DFT results

Nb3CrN4 in Imm2, orthorhombic, -1.5% biaxial strain in the (010) plane; PBEsol; lattice parameter along the a axis 2.846 Å; lattice parameter b 11.22 Å; c 4.900 Å; ρ_calc 8.207 g/cm³; average distance from each atom to its closest neighbor 2.122 Å; smallest first-neighbour distance of niobium 2.126 Å